Computed values

crystal & space group & theory & frequency of the softest optical mode at the Brillouin-zone center [cm-1] \\
\hline
Gd3CuO6 & P-1 & r2SCAN+U & 53 \\
CoZnSi2O6 & C2/c & r2SCAN+U & 109 \\